DFT results

Mg2Mn2Nb2O9 (space group P-3c1) by PBE+U -> formation energy per atom -2.83 eV per atom
GaB3N3P (space group P3m1, no. 156) by PBE+D3(BJ) -> formation energy per atom 0.09 eV per atom
Y2In3BN6 (space group Cm, no. 8) by PET-OMat-S (machine-learned potential) -> formation energy per atom -0.45 eV per atom
TaSbO5 (space group Cmmm, no. 65) by r²SCAN+rVV10 -> formation energy per atom -2.02 eV per atom
ZrTaCo6Al4 (space group Pmm2, no. 25) by r2SCAN meta-GGA (remark: doubtful: it includes the strain energy of another functional's geometry) -> formation energy per atom -0.42 eV per atom
ScAlN2 (space group C2/m, no. 12) by PET-OMAD-S (machine-learned potential) -> formation energy per atom -1.61 eV per atom
Cu2ClI (space group P3m1, no. 156) by SevenNet-0 (machine-learned potential) -> formation energy per atom -0.33 eV per atom
TaNbS5 (space group I4mm, no. 107) by DFT (PBE) -> formation energy per atom -0.61 eV per atom
Rb3Cl2Br (space group P-3m1, no. 164) by DFT (PBE) -> formation energy per atom -1.86 eV per atom
rock-salt LaP by WC -> formation energy per atom -1.57 eV per atom [measured: formation enthalpy = -72.2 kcal/mol (NaCl type)]
Ta3Al3C5 (space group P63/mmc) by PW91 (remark: doubtful: it includes the strain energy of another functional's geometry) -> formation energy per atom -0.35 eV per atom
GdYO3 (space group P3m1, no. 156) by r2SCAN meta-GGA (remark: doubtful: it includes the strain energy of another functional's geometry) -> formation energy per atom -3.81 eV per atom